Calculated properties

Crystal  Space group  System  Method  Remark  Substitution energy [eV]
rhombohedral KRb2Au3Sb2  No. 166  potassium-site strontium (Sr_K), 1/4 substitution  LDA  doubtful: it includes the strain energy of another functional's geometry  0.42
hexagonal WHfS2Te2  No. 187  tellurium-site arsenic (As_Te), 1/8 substitution  PBE+D3(BJ)  -  0.72
AlB2-type VB2  -  vanadium-site manganese (Mn_V), 1/8 substitution  r2SCAN+rVV10  doubtful  1.68
D022 VAl3  No. 139  aluminum-site silicon (Si_Al) (site 1 of 2), 1/27 substitution  GGA-PBE  -  0.24
SnSb2Te4  -  tin-site thallium (Tl_Sn) in a sheet, in-plane biaxial strain ε = +1%, substitution fraction 1/4  GGA-PBEsol  -  0.53
rhombohedral ordered YSc0.5Ga0.5N2  No. 160  gallium-site tin (Sn_Ga), 1/4 substitution  GGA-PBE  doubtful: it includes the strain energy of another functional's geometry  0.91
tetragonal ordered Mg0.2Zn0.8O  No. 139  zinc-site tin (Sn_Zn) (site 2 of 2), 1/20 substitution  GGA-PBEsol  -  2.12
orthorhombic Cu3BiS3  No. 19  bismuth-site lead (Pb_Bi), 1/4 substitution  PET-OMAD-S (machine-learned potential)  -  -0.19
L12 Au3Cu  -  copper-site zinc (Zn_Cu), 1/8 substitution  SCAN  doubtful: it includes the strain energy of another functional's geometry  -0.41
PtS  P42/mmc  P substituting for S, under -1% of biaxial strain in the (001) plane, 1 in 16  SevenNet-l3i5 (machine-learned potential)  -  -0.01
hexagonal close-packed Re  -  substitutional iron atom (Fe_Re), 1/36 substitution  MACE-MPA-0 (machine-learned potential)  -  0.31
trigonal LiAuSn2  No. 164  lithium-site cadmium (Cd_Li), 1/9 substitution  AM05  doubtful: it includes the strain energy of another functional's geometry  0.71
orthorhombic ScTaB4  No. 47  scandium-site niobium (Nb_Sc), 1/4 substitution  r²SCAN  doubtful: it includes the strain energy of another functional's geometry  1.04
ferroelectric LiTaO3  -  lithium-site lead (Pb_Li), 1/8 substitution  rSCAN  doubtful: it includes the strain energy of another functional's geometry  5.33
LaIrGe  I41md  Cd substituting for Ir, 1 in 10  r²SCAN  -  1.07
Ba2NbTiO6  P4/mmm  Ta substituting for Ti, 1 in 4  rSCAN  doubtful: it includes the strain energy of another functional's geometry  1.11
2H-SnS2  P-3m1  Al substituting for Sn, under -1.6% of biaxial strain in the (0001) plane, 1 in 18  r2SCAN+rVV10  -  -0.36
Ta3WN4  P-6m2  Mo substituting for W, 1 in 4  GGA-PBE  -  -0.48
orthorhombic ordered Sn0.125Ge0.875  No. 25  tin-site antimony (Sb_Sn), 1/4 substitution  GGA-PBE  -  0.48
rhombohedral CaCl2  No. 166  chlorine-site bromine (Br_Cl), 1/32 substitution  r2SCAN+D3(BJ)  -  0.44
trigonal ordered W0.75Mo0.25S1.25Se0.75  No. 156  selenium-site antimony (Sb_Se) (site 1 of 3), 1/9 substitution  SevenNet-0+D3(BJ) (machine-learned potential)  -  1.19
tetragonal ordered Hf0.5Zr0.5O2  No. 119  hafnium-site scandium (Sc_Hf), 1/5 substitution  MACE-MPA-0 (machine-learned potential)  -  1.62
rhombohedral Sb2SSeTe  No. 160  antimony-site silicon (Si_Sb) (3-fold site), 1/14 substitution  PET-OMat-S+D3(BJ) (machine-learned potential)  -  -0.01
CdAl2S4  I41/amd  In substituting for Cd, 1 in 4  vdW-DF2  doubtful: it includes the strain energy of another functional's geometry  1.45